According to rev-vdW-DF2, the reaction Rh(MeCp)(chd)* → Rh(MeCp)* + chd* on Rh(211) precovered with 7.9 O per nm² (1.78 nm² cell, chd: 1,3-cyclohexadiene) (remark: the barrier may be too high, as the path starts above the reactants' lowest state; the surface itself rearranges; the layer rearranges into a higher form than its reference, and a lower one may exist) has a length of the breaking Rh-C bond in the transition state of 2.52 Å, a rigid-slab imaginary frequency at the first-order saddle point, given as a positive number of 21 cm⁻¹, a transition-state net Bader charge of the adsorbate of 0.19 e and a ZPVE correction to the forward barrier height of -0.02 eV.